Formula & Symmetry & Functional & Result \\
\hline
VMnLi2O4 & Pc, No. 7 & r2SCAN+U & largest atomic moment 4.12 μB; magnetisation 0.00 T; lead of parallel spins over the best other order -10.5 meV per magnetic atom \\
Co6U5B2 & P6/mmm, No. 191 & r2SCAN meta-GGA & volume 13.7 Å³/atom \\
Ag2EuLi3 & P6/mmm, No. 191 & GGA-PBE & volume 21.2 Å³/atom \\
InCuCl4 & P-42c, No. 112 & r2SCAN meta-GGA & volume 26.7 Å³/atom \\
NiKCl3 & Pm-3m, No. 221 & r2SCAN+U & density 3.01 g/cm³; energy above competing phases 44 meV/atom \\
CoCuLaSrO5 & Pmm2, No. 25 & r2SCAN meta-GGA & net magnetic moment 0.00 μB/atom \\
AlCO3F & P-62c, No. 190 & HSE06 hybrid DFT & volume 12.5 Å³/atom \\
Mn2Mg2P2O & I4/mmm, No. 139 & r2SCAN+rVV10 & density 3.66 g/cm³; energy above competing phases 136 meV/atom; cohesive energy 4.13 eV/atom \\
WSi2N4 & P63/mmc & r2SCAN+rVV10 & net magnetic moment 0.00 μB/atom \\
CdCs2F4 & I4/mmm, No. 139 & PBE0 & band gap by PBE0 6.87 eV \\
FeNaF3 & Pnma, No. 62 & r2SCAN+U & net magnetic moment 0.00 μB/atom \\
Rb3Sb2 & P4/mbm & r2SCAN+rVV10 & largest atomic moment 0.17 μB; magnetisation 0.05 T; size of the spin polarisation at Fermi level 72 %; lead of parallel spins over the best other order 11 meV per magnetic atom \\
vacancy-ordered double perovskite Cs2TeBr6 & Fm-3m, No. 225 & diffusion Monte Carlo on cohesion (with LDA's fixed nodes, against r2SCAN) & correction by diffusion Monte Carlo to the cohesive energy 0.03 eV per atom \\
K2NiBrCl4 & P4/mmm & r2SCAN+U+rVV10 & volume 28.0 Å³/atom \\
LaSiBO5 & P31 & r2SCAN meta-GGA & electronic permittivity by r2SCAN 3.27 \\
Nb3Ir3Ga2As & I-4m2 & r2SCAN meta-GGA & formation energy -0.64 eV/atom \\